Simulation summary

O* on the Al monolayer of Al/V/Rh(111) with -2.5% applied strain was studied in PET-MAD (a learned potential), where its O adsorption energy at 1/4 ML coverage equals -5.01 eV, its adsorption energy of oxygen on increasing the coverage from 1/4 to 1/2 ML equals -4.93 eV, its incremental adsorption energy of O from 1/2 to 1 ML coverage equals -5.25 eV and its perpendicular O–substrate stretch at θ = 1/4 ML equals 455 cm-1.

Within HSE06, N hopping along Si⁰-Si²⁺-CH2(for O) at a Si(110)/SiO2 interface, model A (entry 70: Si-Si 2.40 Å, Si-O-Si 157°) at +4.4% strain with charge -1 (remark: the structure didn't stay intact) is found to have an energy difference for the hop (final minus initial) of 0.874 eV and a migration energy of 3.10 eV.

Within PET-MAD (a learned potential), a (10-15) grain boundary in Ru with S in hole 1 and S in hole 2 is found to have an energy of segregation per defect of -1.13 eV, a GB energy of 0.58 J m⁻² and an excess free volume of 0.787 Å.

atomic oxygen on a Pt monolayer on Ir/Pt(111) at a strain of -3% was studied in r2SCAN (VASP, four layers), where its O adsorption energy at 1/4 ML coverage equals -0.84 eV, its adsorption energy of oxygen on increasing the coverage from 1/4 to 1/2 ML equals -0.2 eV, its work-function change Δφ at 1/4 monolayer equals 0.34 eV and its perpendicular O–substrate stretch at θ = 1/4 ML equals 504 cm-1.

Within HSE06, the O–Si⁴⁺–O migration pathway for P around site 134 of amorphous SiO₂ sample A (Si–O–Si angles of 171° and 138°) is found to have a formation energy referenced to the atom in crystalline Si of 3.23 eV and an energy difference for the hop (final minus initial) of -0.575 eV.

Si₀.₅Ge₀.₅ contacted by amorphous Ti₀.₃₃(Si,Ge)0.67 (sample 4) with Ga in place of Ge at site 3 of plane 5 (neighboring atoms: 1 Ge, 3 Si) was studied in r²SCAN, where its volume change on adding the dopant equals 0.202 Å3, its residual ΔE after dopant removal equals 0.00051 eV and its absolute value of the volume change that persists after the dopant is removed equals 0.18 Å3.

Sb hopping along Si¹⁺-Si³⁺-O at a Si(111)/SiO2 interface, model A (entry 29: Si-Si 2.34 Å, Si-O-Si 136°) at -1.2% strain was studied in PET-MAD (a learned potential), where its formation energy referenced to the atom in crystalline Si equals 3.29 eV and its energy difference for the hop (final minus initial) equals 0.0784 eV.

a Σ5(210) GB in Rh with interstitial P at site 1 was studied in PET-MAD (a learned potential), where its energy of segregation per defect equals -2.37 eV, its GB energy equals -0.978 J m⁻² and its excess free volume equals 0.856 Å.

Within PET-MAD (a learned potential, unrelaxed), substitutional In on Si site 1 of plane 2, with 4 Si nearest neighbors, in sample 1 of an amorphous Ti₀.₃₃Si₀.₆₇ contact to Si is found to have a ΔE_seg (bulk reference) of -0.107 eV.

oxygen on a monolayer of Cu on Ir(111) was studied in the mean of r2SCAN and BEEF-vdW, where its O adsorption energy at 1/4 ML coverage equals -1.93 eV, its adsorption energy of oxygen on increasing the coverage from 1/4 to 1/2 ML equals -0.84 eV, its incremental adsorption energy of O from 1/2 to 1 ML coverage equals 0.47 eV, its work-function change Δφ at 1/4 monolayer equals 0.85 eV, its perpendicular O–substrate stretch at θ = 1/4 ML equals 430 cm-1 and its surface–subsurface layer swap energy with adsorbed O equals 0.17 eV atom⁻¹.

substitutional P on Si site 1 of plane 3, with 4 Si nearest neighbors, in sample 3 of an amorphous Ti₀.₃₃Si₀.₆₇ contact to Si was studied in PET-MAD (a learned potential, unrelaxed), where its ΔE_seg (bulk reference) equals -0.149 eV.

the amorphous Ti₀.₅₀(Si,Ge)0.50 contact to Si₀.₅Ge₀.₅ with Ge replaced by P at film site 3 (neighbouring atoms 4 Ti, 2 Ge and 1 Si, sample 4) was studied in r2SCAN (VASP, relaxed), where its ΔE_seg (bulk reference) equals -1.23 eV, its ΦBn shift equals -0.0661 eV and its volume change on adding the dopant equals -1.36 Å3.

the O/Ti(0001) system at an applied strain of +2% was studied in BEEF-vdW (Quantum ESPRESSO), where its O adsorption energy at 1/4 ML coverage equals -5.89 eV and its perpendicular O–substrate stretch at θ = 1/4 ML equals 443 cm-1.

Within BEEF-vdW (VASP), the oxygen left on a one-atom-thick platinum overlayer on the (0001) face of ruthenium by an exposure of 30 L to O₂ at 200 K is found to have an E_ads of the last O atoms of -0.305 eV and a mean ΔE_ads per adsorbed O atom of -0.247 eV.

a Σ3 (110) twist grain boundary in Cu with O at interstitial site 1 was studied in PET-MAD (a learned potential), where its energy of segregation per defect equals -0.683 eV, its GB energy equals 0.364 J m⁻² and its excess free volume equals 0.456 Å.

Within PET-MAD (a learned potential), Tl hopping along O-Si⁴⁺-O at a Si(001)/SiO2 interface, model A (around 30: Si-O-Si 161° and 154°) at +5.5% strain is found to have an energy difference for the hop (final minus initial) of 0.0594 eV and a migration energy of 0.25 eV.

Within a tunnelling model on r2SCAN (VASP, relaxed), substitutional B on Si site 2 of plane 3, with 4 Si nearest neighbors, in sample 26 of an amorphous Ti₀.₅₀Si₀.₅₀ contact to Si is found to have a log10 of the specific contact resistivity in Ω·cm² of -8.95.

a Σ5(210) grain boundary in Rh with B in hole 1 was studied in r2SCAN (CP2K, on a learned potential's structure), where its specific resistance γR equals 0.3978 fΩ m².

Within HSE06+SOC, the antimony dopant replacing germanium at site 7 of plane 2, next to 1 Ti, 2 Ge and 1 Si atoms, in an amorphous Ti₀.₅₀(Si,Ge)0.50 contact to Si₀.₅Ge₀.₅ (wide sample 9) is found to have a ΔE_seg (bulk reference) of -1.43 eV and a ΦBn shift of -0.159 eV.

Within PET-MAD (a learned potential), the Rh Σ19(331) grain boundary co-doped with Si and B in interstitial positions 2 and 3 respectively, plus B on the roomy Rh site and Si on the tight Rh site (2-fold cell) is found to have an energy of segregation per defect of -0.547 eV, a GB energy of 0.0983 J m⁻² and an excess free volume of 1.44 Å.

Within r2SCAN (our DFT code, unrelaxed), substitutional As on Si site 4 of plane 4, with 4 Si nearest neighbors, in sample 14 of an amorphous Ti₀.₅₀Si₀.₅₀ contact to Si is found to have a ΔE_seg (bulk reference) of -0.188 eV and a ΦBn shift of -0.528 eV.

Within PET-MAD (a learned potential), a Σ17(410) grain boundary in Cu with substitutional S at both the loose site and the tight site is found to have an energy of segregation per defect of -0.812 eV and an excess free volume of 1.45 Å.

Within HSE06, the Si(0)-Si(III)-O hop of B at the interface between (110)-oriented silicon and SiO₂ (structural model E, entry 2, 2.30 Å Si-Si bond, 121° Si-O-Si angle, system charge +1) is found to have a formation energy (references: atom in bulk crystalline Si, host with the same charge) of 1.29 eV, an energy difference for the hop (final minus initial) of 0.304 eV and a migration energy of 1.85 eV.

the insertion of SiH(OH) into the H₃Si–OSiH₃ bond was studied in MP2 (PySCF, basis: jun-cc-pV(Q+d)Z), where its energy barrier of the insertion reaction equals -9.22 kJ mol⁻¹ and its reaction energy ΔE equals -201.57 kJ mol⁻¹.